Computed values

Formula, Symmetry, Case, Functional, Remark, Isotropic ⁶⁹Ga hyperfine coupling a [MHz], Axial ⁶⁹Ga hyperfine coupling b (A∥ = a + 2b) [MHz]
wurtzite gallium nitride, #186, "Mg(Ga)-Cd(Ga), charge -1, spin 1/2, about Cs symmetry, nucleus: Ga with 4 N at 1.93 to 1.96 Å, 5.12 Å from the atom with the most spin, mean of 2 alike", hybrid DFT (HSE06), the isotropic part lacks core polarization, -9.65, 1.74
monoclinic gallium oxide, -, "v(O)-S(O), charge +1, spin 1/2, on the O site with 3 Ga at a mean 1.91 Å and the O site with 3 Ga at a mean 1.91 Å, about C1 symmetry, nucleus: Ga with 5 O at 1.90 to 2.02 Å, 3.54 Å from the atom with the most spin", hybrid DFT (HSE06), this charge is never the stable one; the isotropic part lacks core polarization, 102, 6.53